DFT results

compound; system; functional; remark; result
bare ruthenium(0001); "reaction Ru(EtCp)2 → C14H17Ru* + H* (by C-H scission; Ru(EtCp)2 = bis(ethylcyclopentadienyl)ruthenium) at a full inhibitor layer of benzenethiol (bound by PhSH → C6H5* + S* + ½ H2; 1.9 per nm²), less one molecule per cell,, 1.57 nm² cell"; r2SCAN+rVV10; "an unconfirmed saddle; the inhibitors move aside, over an unknown barrier"; "interatomic distance between the reacting carbon and hydrogen atoms at the transition state 1.44 angstrom; interatomic distance between the reacting hydrogen and ruthenium atoms at the transition state 1.70 angstrom; interatomic distance between the reacting carbon and ruthenium atoms at the transition state 2.11 angstrom"
bare tungsten(110); "reaction Hf(NEtMe)4 → C12H31HfN4* + H* (by C-H scission; Hf(NEtMe)4 = tetrakis(ethylmethylamido)hafnium) at a full inhibitor layer of pyridine (bound by pyridine → C5H4N* + ½ H2; 4.7 per nm²), less one molecule per cell,, 1.48 nm² cell"; r2SCAN+rVV10; the inhibitors move aside, over an unknown barrier; "interatomic distance between the reacting carbon and hydrogen atoms at the transition state 1.56 angstrom; interatomic distance between the reacting hydrogen and tungsten atoms at the transition state 2.72 angstrom; interatomic distance between the reacting carbon and tungsten atoms at the transition state 2.50 angstrom"